{"formula": "reactant complex of the gas-phase protolysis Nb((CH3)3CN)(N(CH3)2)3 + CH3CH(CH3)OH → Nb(CH3CH(CH3)O)((CH3)3CN)(N(CH3)2)2 + HN(CH3)2", "case": "S = 0", "xc": "ωB97X-D3(BJ)", "separation of the hydrogen and nitrogen atoms between which the reaction forms a bond [Å]": 2.06, "MBO(H–N) for the bond formed during the reaction": 0.03}
{"formula": "reactant complex of the gas-phase reaction Ru(acac)2(CO) + SiH3NHSiH3 → RuH(N(SiH3)2)(acac)2(CO)", "case": "singlet; second reactant: a molecular model of an imide bridge; surface modeled: silicon nitride; acac: acetylacetonate", "xc": "ωB97X-D3(BJ)", "r_H–N (bond cleaved in the reaction) [Å]": 1.02, "Mayer bond order of the H–N bond broken in the reaction": 0.88, "separation of the ruthenium and hydrogen atoms between which the reaction forms a bond [Å]": 2.59, "MBO(Ru–H) for the bond formed during the reaction": 0.03, "separation of the ruthenium and nitrogen atoms between which the reaction forms a bond [Å]": 2.17, "MBO(Ru–N) for the bond formed during the reaction": 0.42}
{"formula": "the product complex of the gas-phase reaction Ta(N(CH3)2)5 + SiH3OH → Ta(N(CH3)2)4(OSiH3) + HN(CH3)2", "case": "singlet; second reactant: a molecular model of a lone silanol, in its smallest model; surface modeled: silica", "xc": "ωB97X-D3(BJ)", "separation of the hydrogen and nitrogen atoms between which the reaction forms a bond [Å]": 1.02, "MBO(H–N) for the bond formed during the reaction": 0.93}
{"formula": "the transition state of the gas-phase protolysis SiH(N(CH3)2)3 + CH3SH → SiH(N(CH3)2)2(SCH3) + HN(CH3)2", "case": "singlet path", "xc": "ωB97X-D3(BJ)", "interatomic distance R(H-N) of the incipient bond [Å]": 1.10, "Mayer bond order (MBO) of the H–N bond being formed": 0.67}
{"formula": "gas-phase reaction MoCp2 + SiH3NHSiH3 → MoH(N(SiH3)2)Cp2", "case": "second reactant: a molecular model of an imide bridge; surface modeled: silicon nitride", "xc": "ωB97X-D3(BJ)", "H···N distance for the cleaved bond in the product [Å]": 2.43, "Mayer bond order of the broken H-N bond in the product": 0.00, "d(Mo–H) of the new bond in the product [Å]": 1.66, "Mayer bond order of the new Mo-H bond in the product": 0.80, "d(Mo–N) of the new bond in the product [Å]": 2.13, "Mayer bond order of the new Mo-N bond in the product": 0.67}